DFT results

amorphous InGaZnO4, O atom (bonded to 2 In and 1 Ga; 2.70 Å from the defect) at interstitial H (charge +1; as a hydroxyl; nearest metals In at 2.6 Å, Ga at 2.7 Å, Zn at 2.7 Å, Zn at 2.8 Å and Ga at 3.0 Å) | r2SCAN (remark: not checked against measurements; a learned potential made the glass; without the cell's charged background, about 0.2 eV higher per unit of positive charge; with the core hole its sign may differ) | O 1s XPS binding energy shift (initial-state approximation) referenced to the mean of all O sites in the defect-free film: -0.21 eV | O 1s binding energy shift in the initial-state approximation, relative to the same atom without the defect: 0.18 eV